Simulation summary

According to optB88-vdW//r2SCAN+rVV10, the reaction O-[C3H9Si]* + Ru(EtCp)2 → O-Ru(EtCp)* + [C3H9Si]EtCp (Ru(EtCp)2 = bis(ethylcyclopentadienyl)ruthenium) at a full inhibitor layer of (dimethylamino)trimethylsilane (bound by SiMe3(NMe2) + H* → SiC3H9* + C2H7N; 3.1 per nm²), less one molecule per cell, on OH-terminated monoclinic HfO₂(1̄11) (2.3 terminal and 2.3 bridging OH nm⁻²) (cell footprint 1.31 nm²) (remark: not checked against measurements; from a constrained structure, not a true saddle; the reference layer relaxed to a lower form) has a transition-state energy (relative to the separated reactants) of 3.54 eV and an activation barrier (from the adsorbed state) of 4.37 eV.
According to r2SCAN+rVV10, the reaction [C2H5S]* + Mo(CO)6 → [C2H5S]Mo(CO)5* + CO at a full inhibitor layer of diethyl sulfide (bound by Et2S → C2H5S* + C2H5*; 2.2 per nm²), less one molecule per cell, on TiN (100), bare (cell footprint 1.78 nm²) (remark: not checked against measurements; an unconfirmed saddle) has a transition-state energy (relative to the separated reactants) of 0.03 eV and an activation barrier (from the adsorbed state) of 1.26 eV.
According to r2SCAN+rVV10, the reaction [C8H20NSi]* + HfCl4 → Cl* + [C8H20NSi]HfCl3* at a full inhibitor layer of (tert-butyl)(dimethylamino)dimethylsilane (bound by SiMe2(tBu)(NMe2) → SiC8H20N* + ½ H2; 2.0 per nm²) on bare W(110) (1.48 nm² cell) (remark: not checked against measurements; an unconfirmed saddle) has a transition-state energy (relative to the separated reactants) of 0.52 eV and an activation barrier (from the adsorbed state) of 1.00 eV.
At the r2SCAN+rVV10 level, the reaction Hf(NMe2)4 → Hf(NMe2)3* + NMe2* (Hf(NMe2)4 = tetrakis(dimethylamido)hafnium) at a full inhibitor layer of octylphosphonic acid (bound by OctPO3H2 → PC8H18O3* + ½ H2; 5.7 per nm²), less one molecule per cell, on clean Ru(0001) surface (cell footprint 1.57 nm²) (remark: not checked against measurements; a surface atom is drawn up, over an unknown barrier; from a constrained structure, not a true saddle; the reference layer relaxed to a lower form) shows a transition-state energy (relative to the separated reactants) of 8.12 eV, an activation barrier (from the adsorbed state) of 8.86 eV and a shift of the transition-state energy by the inhibitor (inhibited less uninhibited surface, each at its best site) of 11.32 eV.